Simulation summary

We ran PBE0@PBE on tetragonal strontium zirconate (SrZrO3) [P4mm] (under 9 GPa) and found that its theoretical E_g is 6.0 eV.
We ran r2SCAN+rVV10 on orthorhombic AgBiSCl2 [Cmcm] (remark: doubtful: it includes the strain energy of another functional's geometry) and found that its ΔE_f is -0.8 eV/atom.
We ran PBEsol on tetragonal ScGaAl2N4 [P-42m] (under 15 GPa) (remark: without LO-TO splitting) and found that its highest Γ-point phonon frequency is 751 cm-1.
When shandite Co3Sn2S2 (-1% (11-20) biaxial strain) is calculated with PET-OMat-S (machine-learned potential), the strain energy is 1.964 meV per atom and the average of the two in-plane principal stresses (tension taken as positive) is -2.016 GPa.